1. Ac₂NiMnO₆ (space group R3̄): r2SCAN+U heat of formation -2.84 eV atom⁻¹